DFT results

tetragonal SnAlMg2 (No. 139)
functional: r2SCAN meta-GGA
main component Vzz of the EFG tensor at Mg: 0.02 ×10²¹ V/m²
main component Vzz of the EFG tensor at Al: -1.84 ×10²¹ V/m²
η of the EFG at Al: 0.00
abs(CQ) for Al: 6.54 MHz
highest Al NQR frequency: 1.96 MHz
main component Vzz of the EFG tensor at Sn: -3.20 ×10²¹ V/m²

orthorhombic MoNiCs2Se4 (No. 70)
functional: r2SCAN+rVV10
magnetic moment: 0.0 μB/atom

monoclinic Ba6Ge2NF (No. 14)
functional: r2SCAN+SOC
valence-band spin splitting: 0.00 meV
coefficient α of the SOC-induced valence-band spin splitting: 0.00 eV Å
conduction-band spin splitting Δc: 0.00 meV
spin-splitting coefficient α for conduction electrons: 0.00 eV Å

BaNi5As2 (Immm)
functional: r2SCAN meta-GGA
shortest Ni–As distance: 2.27 Å
shortest Ba–As distance: 3.20 Å

monoclinic Ag3IF2 (No. 12)
functional: r2SCAN meta-GGA
electron effective mass mn* (density of states): 0.30 m₀
Nc at 300 K: 4.1e+18 cm⁻³
splitting between the lowest and second-lowest conduction bands: 1.72 eV
hole effective mass mp*: 3.6 m₀
density-of-states mass md* for holes: 7.3 m₀
valence band effective density of states Nv at 300 K: 4.9e+20 cm⁻³

tetragonal EuCa3Sb2O (No. 107)
functional: r2SCAN+rVV10
magnetic moment: 1.0 μB/atom

tetragonal Al3InHf12 (No. 123)
functional: r2SCAN meta-GGA
shortest Hf–Al distance: 3.04 Å
closest Hf–Hf contact distance: 3.05 Å
shortest Hf–In distance: 3.07 Å

tetragonal FeNiMg30O32 (No. 123)
functional: r2SCAN+U
shear modulus G: 131 GPa
elastic modulus: 311 GPa
negative ratio of transverse to axial strain: 0.19
ρ: 3.77 g/cm³
modulus of hydrostatic compression: 168 GPa
universal anisotropic index: 0.12

Na2Ga2O3 (C2/m)
functional: r2SCAN meta-GGA
V/N: 13 Å³ per atom

triclinic C13H11Br2NO3S2 (No. 2)
functional: r2SCAN+rVV10
main component Vzz of the EFG tensor at N: -5.11 ×10²¹ V/m²
η of the EFG at N: 0.53
abs(CQ) for N: 2.53 MHz
highest N NQR frequency: 2.23 MHz

HoPtAs (P63/mmc)
functional: HSE06 hybrid DFT
remark: 4f levels left out
calculated band gap: 0.0 eV

orthorhombic TiRb3F8 (No. 63)
functional: r2SCAN meta-GGA
mean atoms-in-molecules (AIM) basin volume for Rb: 26.7 Å^3
mean atoms-in-molecules (AIM) basin volume for Ti: 6.5 Å^3
mean atoms-in-molecules (AIM) basin volume for F: 16.9 Å^3

monoclinic CoLi3Na3F8 (No. 12)
functional: r2SCAN+U
electron effective mass mn* (density of states): 32 m₀
Nc at 300 K: 4.6e+21 cm⁻³
energy offset of the next same-spin conduction band: 1.23 eV
density-of-states mass md* for holes: 31 m₀
valence band effective density of states Nv at 300 K: 4.3e+21 cm⁻³
energy separation to the next valence band of the same spin: 0.04 eV

CsFeMoF6 (Imma)
functional: r2SCAN+U
shortest Fe–F distance: 1.99 Å
shortest Mo–F distance: 2.05 Å
shortest Cs–F distance: 3.17 Å

orthorhombic VZrP (No. 62)
functional: r2SCAN meta-GGA
C44: 137 GPa
C55: 106 GPa
C66: 156 GPa

tetragonal Ga3Pt4MnCa2 (No. 115)
functional: r2SCAN meta-GGA
compression modulus: 116 GPa

Ti2PdIn (P21/m)
functional: r2SCAN meta-GGA
mean atoms-in-molecules (AIM) basin volume for Ti: 12.6 Å^3
mean atoms-in-molecules (AIM) basin volume for Pd: 22.5 Å^3
mean atoms-in-molecules (AIM) basin volume for In: 21.6 Å^3

orthorhombic AlCu2CaSi (No. 44)
functional: r2SCAN meta-GGA
σ_abs/V for a small spherical nanoparticle in water at λ = 400–700 nm: 18 μm²/μm³
σ_abs/V for a small spherical nanoparticle in water at λ = 700–1350 nm: 7.6 μm²/μm³

hexagonal NiGaCm3S7 (No. 173)
functional: r2SCAN meta-GGA
main component Vzz of the EFG tensor at Ni: 1.40 ×10²¹ V/m²
η of the EFG at Ni: 0.01
abs(CQ) for Ni: 5.47 MHz
highest Ni NQR frequency: 2.74 MHz
main component Vzz of the EFG tensor at Ga: -0.121 ×10²¹ V/m²
η of the EFG at Ga: 0.29

tetragonal Au3RhMg4 (No. 123)
functional: r2SCAN meta-GGA
mean atoms-in-molecules (AIM) basin volume for Mg: 5.5 Å^3
mean atoms-in-molecules (AIM) basin volume for Rh: 26.1 Å^3
mean atoms-in-molecules (AIM) basin volume for Au: 28.6 Å^3

Ca2NiF6 (P42/mnm)
functional: r2SCAN+U
μ_Ni: 1.77 Bohr magnetons

Y8Pd2Pt (C2/m)
functional: r2SCAN meta-GGA
Fermi-level DOS including spin-orbit effects: 0.89 per eV per atom

TmZn12 (I4/mmm)
functional: r2SCAN meta-GGA
V/N: 15 Å³ per atom

trigonal ReLiRbCl6 (No. 163)
functional: r2SCAN+rVV10
calculated band gap: 2.0 eV

tetragonal MnCr2V3 (No. 123)
functional: r2SCAN meta-GGA
V 3d orbital occupancy per atom: 3.9
occupied V 3d band centre relative to EF: -1.64 eV
Cr 3d orbital occupancy per atom: 5.2
occupied Cr 3d band centre relative to EF: -1.59 eV
Mn 3d orbital occupancy per atom: 5.9
occupied Mn 3d band centre relative to EF: -2.13 eV

orthorhombic IrGeP (No. 31)
functional: r2SCAN meta-GGA
K/G: 1.44
compressional wave velocity: 5.86 km/s
sound velocity vT (shear mode): 3.51 km/s
Debye sound velocity vD: 3.89 km/s
θ_Debye: 460 K
amorphous limit of the lattice thermal conductivity: 1.1 W m-1 K-1

cubic CeSr6O8 (No. 225)
functional: r2SCAN meta-GGA
magnetic moment: 0.0 μB/atom

monoclinic WTi2CaO8 (No. 12)
functional: r2SCAN meta-GGA
modulus of hydrostatic compression: 46.7 GPa

tetragonal NiMg30SrO32 (No. 123)
functional: r2SCAN+U
magnetic moment: 0.0 μB/atom

orthorhombic Pt3MnNb2 (No. 65)
functional: r2SCAN meta-GGA
E_f: -0.6 eV per atom

rhombohedral AuZnF6 (No. 148)
functional: r2SCAN meta-GGA
maximum sphere-projected spin moment: 0.41 Bohr magnetons

monoclinic VMg3O4 (No. 13)
functional: r2SCAN+U
C11: 352 GPa
C12: 88.5 GPa
C13: 84.5 GPa
C22: 341 GPa
C23: 84.4 GPa
C33: 335 GPa